First-principles data

amorphous indium-gallium oxide (3:1 In:Ga), O atom (bonded to 3 In and 1 Ga; 3.95 Å from the defect) at interstitial H (charge -1; as H on metal; nearest metals In at 1.8 Å, In at 1.9 Å, Ga at 2.8 Å, Ga at 3.2 Å and In at 3.5 Å) by r2SCAN (remark: such values missed their lab check; a learned potential made the glass; usually not the lowest form at this charge) → oxygen-17 quadrupolar coupling C_Q 2.51 MHz, quadrupole asymmetry parameter η 0.24
A15 Mo₃Sn [Pm-3n, No. 223], structure optimized with r2SCAN by PBEsol + Boltzmann transport with a constant mean free path (remark: not checked against measurements) → transverse orbital magnetoresistance ratio averaged over three axes for field times mean free path of 100 T nm 2.2 %, transverse orbital magnetoresistance ratio averaged over three axes for field times mean free path of 1000 T nm 38 %, ordinary (orbital) longitudinal magnetoresistance averaged over three axes at a field–mean-free-path product of 100 T nm 0.33 %, ordinary (orbital) longitudinal magnetoresistance averaged over three axes at a field–mean-free-path product of 1000 T nm 3.4 %